First-principles data

CH3CC adsorbed on Al/Cu-terminated η2-CuAl(001) (axes b < c < a) by optB88-vdW//rev-vdW-DF2 (remark: the same calculation in rev-vdW-DF2 missed its lab check) -> formation energy relative to CH₄(g) and H₂(g) 3.71 eV
Si(100)-(2×1):F with one F per dimer Si atom, one impact of a neutral 75 eV Ar atom, normal incidence, aimed at a point 0.1 Å from the middle of the widest gap between the top atoms, trajectory passing 1.89 Å from a Si atom 1.2 Å below the top and 0.15 Å from a Si atom 2.5 Å below the top, slab at 0 K, depth measured down from the host's highest atom, negative above it by r2SCAN molecular dynamics (remark: one trajectory, not a mean) -> E_k(slab) after 504.9 fs 3.53 eV
homogeneous gas reaction in which Pt(CH₃)₂(CO) oxidatively adds CH₃CH₂I to afford Pt(C₂H₅)(CH₃)₂I(CO) by ωB97X-D3(BJ) -> Hirshfeld charge q_Pt in reactant 1 0.26 e, length of the reacting C–I bond in the second reactant 2.13 Å, C-I Mayer BO (reacting bond, reactant 2) 1.03, Hirshfeld atomic charge of C at the reaction center in reactant 2 -0.08 e
dissociation of adsorbed CH₃CH₂OH into CH₃CH₂O* and H* on Ir(111) bearing 1.9 hexafluoroacetylacetonate per nm², 1.61 nm² cell, hfac: hexafluoroacetylacetonate by optB88-vdW//rev-vdW-DF2 (remark: the same calculation in rev-vdW-DF2 missed its lab check on clean surfaces' barriers) -> activation energy from the adsorbed reactant 1.05 eV, transition-state energy relative to the separately adsorbed products 0.51 eV
AlN, vacancy–Ge complex (Va_N–Ge_Al), charge -3, spin 1/2, about Cs symmetry, nucleus: N with 4 Al at 1.80 to 2.14 Å, 3.0 Å from the atom with the most spin by r2SCAN on HSE06 geometries -> ¹⁴N nuclear quadrupole coupling constant -0.49 MHz, integrated spin magnetization in the atom's Voronoi volume 0.022 electrons
bare monoclinic ZrO2(-111), ordered monolayer of the phosphonic acid C12H11O3P (R-PO(OH)2 → RPO3H* + H*, R = biphenyl-4-yl, H* on a surface anion), 2.25 molecules per nm², 1 per cell by BEEF-vdW on rev-vdW-DF2 geometries (remark: not checked against measurements; protons moved, so the layer isn't quite the equation's product) -> SAM formation energy per molecule vs the unfunctionalized surface and gas-phase precursor (negative if exothermic) -3.05 eV
clean (100) facet of MgO, ordered monolayer of the sulfonic acid C6H6O3S (R-SO3H → RSO3* + H*, R = phenyl, H* on a surface anion), coverage 3.79 molecules nm⁻², 2 per surface cell by r2SCAN+rVV10 on rev-vdW-DF2 geometries (remark: not checked against measurements) -> SAM formation energy per molecule vs the unfunctionalized surface and gas-phase precursor (negative if exothermic) -2.61 eV
amorphous indium gallium zinc oxide with an atomic ratio of In:Ga:Zn = 1:4:1, O atom (bonded to 1 In, 2 Ga and 1 Zn; 3.25 Å from the defect) at an O vacancy holding one H (charge -1; as H on metal; the missing O was bonded to 3 Ga; nearest metals Ga at 1.5 Å, Ga at 2.1 Å, Ga at 2.4 Å, Ga at 3.7 Å and Ga at 3.8 Å) by HSE06 on r2SCAN geometries (remark: such values missed their lab check; a learned potential made the glass; metals trap two of the electrons, and in HSE06 such forms are almost never as stable as charge +1) -> ¹⁷O quadrupole coupling C_Q (eQV_zz/h) 3.20 MHz
monoclinic HfO2 (P21/c), W on Hf's site next to Y on Hf's site, in its lowest form at each charge by r2SCAN meta-GGA (remark: not checked against measurements) -> (0/−) thermodynamic transition level above the valence band edge 3.03 eV, pressure coefficient of the (0/-1) charge transition level with respect to the valence band edge 18 meV/GPa, linear pressure coefficient of E_CBM − ε(0/-1) -13 meV/GPa
amorphous indium gallium zinc oxide with an atomic ratio of In:Ga:Zn = 1:3:2, Zn atom (bonded to 5 O; to 4 O without the defect; 3.82 Å from the defect) at an O vacancy (charge 0; the missing O was bonded to 3 Ga; nearest metals Ga at 1.6 Å, Ga at 2.5 Å, Zn at 2.6 Å, Ga at 2.6 Å and Ga at 3.3 Å) by r2SCAN meta-GGA (remark: such values missed their lab check; a learned potential made the glass; the sign means little, as η is near 1) -> zinc-67 quadrupolar coupling C_Q -16.1 MHz, EFG tensor asymmetry 0.97
Rh (Fm-3m), Al-H pair (Al on Rh's site and interstitial H), 108-site supercell by PBEsol on rescaled r2SCAN geometries (remark: not checked against measurements; only an order of magnitude, with no vibrational entropy) -> common logarithm of the equilibrium pair formation constant at 100 °C (pairs over the product of unbound solutes, each normalised per host atom, at infinite dilution) 1.9, common logarithm of the equilibrium pair formation constant at 400 °C (pairs over the product of unbound solutes, each normalised per host atom, at infinite dilution) 1.7
amorphous indium gallium zinc oxide with an atomic ratio of In:Ga:Zn = 2:3:1, O atom (bonded to 2 In and 2 Ga at 1.90 to 2.30 Å), pristine, quenched model 6 by HSE06 on r2SCAN geometries (remark: such values missed their lab check; a learned potential made the glass) -> ¹⁷O quadrupole coupling C_Q (eQV_zz/h) 3.10 MHz